## C38-type AlMnGe
SOGGA results
magnetic moment per atom: 0.60 μB per atom
experimental value: saturation moment per atom 0.567 μB (Cu2Sb type, spontaneous moment)

## VZrHfS6 (R3, rhombohedral), nanosheet, 2-layer-thick film
r2SCAN+D3(BJ) results
magnetic moment per atom: 0.11 μB per atom

## FeCs2F6 (P-3m1, trigonal), (11-20)-oriented surface, thickness t = 9.1 Å
hybrid DFT (HSE06) results
magnetic moment per atom: 0.44 μB per atom

## Mn5Nb4Zr (P4/mmm, tetragonal), (101)-oriented surface, thickness t = 11.9 Å
WC results
magnetic moment per atom: 0.35 μB per atom

## Ca2Cu3, (10-10) film, about 11 Å thick, with Eu for the outermost Ca
DFT (r2SCAN) results
magnetic moment per atom: 1.02 μB per atom

## Cu2AgRu (P3m1, trigonal)
DFT-LDA results
remark: doubtful
magnetic moment per atom: 0.00 μB per atom

## NiRh5Ir4 (P4/mmm, tetragonal), (110)-oriented surface, thickness t = 5.7 Å
DFT (PBEsol) results
magnetic moment per atom: 0.00 μB per atom

## FeB (Cmcm, orthorhombic), (100)-oriented surface, thickness t = 7.1 Å
hybrid DFT (HSE06) results
magnetic moment per atom: 1.16 μB per atom

## L12 Al3Dy
hybrid DFT (HSE06) results
magnetic moment per atom: 1.10 μB per atom

## Mn4BrClI10 (Imm2, orthorhombic)
vdW-DF2 results
magnetic moment per atom: 1.00 μB per atom

## RhSrF6 (R-3m, rhombohedral), (11-20)-oriented surface, thickness t = 10.8 Å
r2SCAN+D3(BJ) results
magnetic moment per atom: 0.12 μB per atom

## CuRhSr2O6, slab model of the (100) surface, approximately 10 Å thick, with C on the outermost O sites
hybrid DFT (HSE06) results
remark: doubtful
magnetic moment per atom: 0.20 μB per atom

## FeRu3Sc4 (I4/mmm, tetragonal), (100)-oriented surface, thickness t = 11.2 Å
DFT (r2SCAN) results
magnetic moment per atom: 0.40 μB per atom

## CdMn2Br6 (C2/m), sheet, 1 layer
TM results
magnetic moment per atom: 1.11 μB per atom

## Co3Rh (P63/mmc, hexagonal)
MS-PBEl results
magnetic moment per atom: 1.53 μB per atom

## Mn2Sc2CSi2 (I4/mmm, tetragonal), (100)-oriented surface, thickness t = 9.4 Å
r2SCAN+rVV10 results
magnetic moment per atom: 0.66 μB per atom

## Al4Cr3 (I4/mmm, tetragonal), (100)-oriented surface, thickness t = 4.5 Å
DFT (PBEsol) results
remark: doubtful
magnetic moment per atom: 0.87 μB per atom

## CrKSeTe (R3m, rhombohedral)
DFT (r2SCAN) results
magnetic moment per atom: 0.75 μB per atom

## ZnNi4 (I4/m, tetragonal), (110)-oriented surface, thickness t = 7.8 Å
DFT (r2SCAN) results
magnetic moment per atom: 0.49 μB per atom

## GaNi4Pt4, slab model of the (100) surface, film thickness ~8 Å, plane indexed on the ordered lattice, Fe replacing the outermost Ni atoms
DFT (PBEsol) results
magnetic moment per atom: 0.85 μB per atom

## Cs2NaTiCl6 (Fm-3m), (110) surface, 7.3 Å film
hybrid DFT (HSE06) results
magnetic moment per atom: 0.10 μB per atom

## TiNi8 (I4/mmm)
DFT (r2SCAN) results
magnetic moment per atom: 0.39 μB per atom

## Ni2PtRh (P4mm, tetragonal), (110)-oriented surface, thickness t = 7.5 Å
mBEEF results
magnetic moment per atom: 0.70 μB per atom

## Cr2YO6 (P-31m, trigonal)
DFT (PBEsol) results
magnetic moment per atom: 0.33 μB per atom

## RuCo4Ni (Amm2), (110) surface, 4.3 Å film
DFT (r2SCAN) results
magnetic moment per atom: 1.75 μB per atom

## Au4MnY (P4/mmm, tetragonal), (110)-oriented surface, thickness t = 10.0 Å
DFT-LDA results
magnetic moment per atom: 0.69 μB per atom

## Co4PtAl5 (P4/mmm), (110) surface, 4.0 Å film
DFT (r2SCAN) results
remark: doubtful
magnetic moment per atom: 0.58 μB per atom

## Ni5Pd2Co2, slab model of the (100) surface, film thickness ~10 Å, plane indexed on the ordered lattice, Mn replacing the outermost Co atoms
DFT (PBEsol) results
magnetic moment per atom: 1.08 μB per atom

## zircon-type CrYO4, (110)-oriented surface, thickness t = 5.0 Å
DFT (PBEsol) results
magnetic moment per atom: 0.17 μB per atom

## NiPdFe (P-6m2, hexagonal)
DFT (r2SCAN) results
magnetic moment per atom: 1.36 μB per atom

## NiCoFe (Pnma, orthorhombic), (001)-oriented surface, thickness t = 7.4 Å
DFT (PBEsol) results
magnetic moment per atom: 1.71 μB per atom

## Cu3Pt4Co (P1, triclinic)
hybrid DFT (HSE06) results
magnetic moment per atom: 0.35 μB per atom